With one-shot HSE06 on r2SCAN+rVV10 orbitals and geometries, we obtain for a substrate-free ZrO2 film 8 cation layers thick, cut parallel to the (100) plane of the tetragonal P42/nmc crystal (indexed with a = 3.6 Å, b = 3.6 Å, c = 5.2 Å, 3 × (O → 2 F) per 37 Å² surface cell on each side) (remark: not checked against measurements; it may have no barrier to the lower form; rough, as the bare film leaves this phase; only metastable) a substitution energy per O replaced with 2 F, relative to the clean slab, with HF as reactant and H2O as by-product (negative if exothermic) of -1.541 eV.